Formula, Symmetry, Case, Method, Remark, Polycrystalline P-wave velocity [km/s], Transverse sound velocity vt of the polycrystalline aggregate [km/s], Debye temperature from elastic constants [K]
BeCu3Te4, P-43m, -, SevenNet-0 (machine-learned potential), -, 3.261, 0.747, 87.16
CoAg7, Fm-3m, on the lattice of CoPd7, hybrid DFT (HSE06), doubtful, 5.023, 2.360, 322.3
VSn, P2_13, lattice fixed to that of VGe, PET-OMat-S (machine-learned potential), -, 6.326, 2.696, 371.5
CoCu7, Fm-3m, -, hybrid DFT (HSE06), not the ground state; doubtful, 4.847, 2.563, 371.4